DFT results

| Crystal | Space group | Method | Result |
|---|---|---|---|
| ScSbTe3 | R3m, No. 160 | r2SCAN+rVV10 | bulk modulus 33 GPa |
| Ru2Si | Pnma | r²SCAN | magnetic moment 0.0 μB per atom |
| Ba2TaO4 | I4/mmm, No. 139 | r²SCAN | formation energy -3.0 eV per atom |
| Ba5SrO6 | C2/m | derived from diffusion Monte Carlo on cohesion (with LDA's fixed nodes) and from the RPA on formation and cohesion (on r2SCAN's orbitals) | shortfall of the RPA's cohesive energy 0.19 eV per atom |